An O atom (bonded to 1 Ga and 2 Zn; 3.92 Å from the defect) at interstitial H (charge -1; as H on metal; nearest metals Zn at 1.7 Å, In at 1.8 Å, Zn at 2.9 Å, In at 3.2 Å and Ga at 3.3 Å) in a-InGaZnO₄ (low density, 4.75 g/cc) was studied in HSE06 on r2SCAN geometries (remark: such values missed their lab check; a learned potential made the glass; usually not the lowest form at this charge), where its oxygen-17 quadrupolar coupling C_Q equals 5.21 MHz.